DFT results

Compound, Symmetry, Case, Method, Remark, Result
GeSeTe, #12, -, r2SCAN+D3(BJ), -, avg. interlayer spacing 7.218 Å
AcCuF6, #166, "(11-20) face, d_slab = 7.1 Å", HSE06 hybrid DFT, -, calculated electronic band gap 3.6 eV
MoVS3Se, #6, "nanosheet, 1 layer thick", rVV10, doubtful, workfunction 6.0 eV
ordered In0.375Ga0.125Al0.5Sb, #6, "neutral vacant In site (Va(In)) (site 3 of 3), 32-atom cell, μ_i = μ_i(pure element)", r2SCAN+D4, -, defect formation enthalpy ΔH_f 2.6 eV
rocksalt SrPo, -, "(001) face, d_slab = 6.8 Å", r2SCAN+SOC, -, VBM depth below vacuum 4.1 eV
ScCrO4, I41/amd, -, r2SCAN meta-GGA, -, average DOS within approximately ±0.4 eV of the Fermi level 0.313 states/eV per atom; spin polarization near the Fermi level 99.55 %; largest on-site spin moment 0.866 μB
Sc4Ga2O, -, "(100) film, about 8 Å thick (on the ordered crystal's own axes), with Lu for the outermost Sc", GGA-PBEsol, -, workfunction 3.3 eV
FeN2, Pnnm, "Ni substituting for Fe, 1 in 8", r2SCAN meta-GGA, -, substitution energy -0.1 eV
Ba2CaMoO6, C2/m, "(010) surface, 8.8 Å film", r2SCAN meta-GGA, -, electron affinity (EA) 3.1 eV
Au5Sn2Sb2, #12, -, GGA-PBEsol, -, θ_D from the mean sound velocity 129.8 K
Mg2CdZnTe4, R3m, "neutral Te-on-Cd antisite, 32-atom cell, from the pure elements", HSE06 hybrid DFT, -, defect formation enthalpy ΔH_f 2.8 eV
half-Heusler ScRhTe, -, "Co on the Rh site (Co(Rh)), 1 out of 8", r2SCAN meta-GGA, -, calculated largest E_g near the Fermi energy 0.867 eV; calculated energy gap between occupied and unoccupied states 0.867 eV
BiAt, #12, "As on the Bi site (As(Bi)) (3-fold site), 1 out of 12", HSE06+D3(BJ), -, calculated largest E_g near the Fermi energy 0.799 eV; calculated energy gap between occupied and unoccupied states 0.799 eV
PtNi2B, #63, "neutral interstitial O atom (O(i)), 24-atom cell, μ_i = μ_i(pure element)", HSE06 hybrid DFT, doubtful: it includes the strain energy of another functional's geometry, defect formation enthalpy ΔH_f 0.6 eV
HfTi2Si2, #127, "(100) face, d_slab = 3.4 Å", r2SCAN meta-GGA, -, workfunction 4.0 eV
AuAg3, I4/mmm, "In substituting for Au, 1 in 8", HSE06 hybrid DFT, doubtful, substitution energy -0.2 eV